Simulation summary

* gaseous ScCl3(C2H4)⁻, doublet, anion of: trichloro(ethylene)scandium: ωB97X-D3(BJ) minimum Cl-Sc-Cl angle 108 °, maximum Cl–Sc–Cl valence angle 117 °